trigonal KAu3Po2 (space group P-3m1) by r²SCAN with spin-orbit coupling -> valence-band-edge spin splitting calculated with r²SCAN 0.000 meV, r2SCAN-calculated Rashba SOC parameter α of the VB edge 0.00 eV Å, conduction-band-edge spin splitting calculated with r²SCAN 0.000 meV, Rashba coupling strength α_R at the bottom of the conduction band in r2SCAN 0.00 eV Å, valley splitting at the valence band maximum (r2SCAN) 0.000 meV